1. alpha-Al2O3, carbon substituting for oxygen next to germanium substituting for aluminum, charge 0, spin 1/2, about C1 symmetry, nucleus: Ge with 1 C at 1.83 Å and 5 O at 1.88 to 2.09 Å, part of the defect, 1.83 Å from the atom with the most spin: PBEsol on HSE06 geometries ⁷³Ge quadrupolar coupling constant 74.2 MHz, net unpaired spin inside the atomic Voronoi polyhedron 0.012 electrons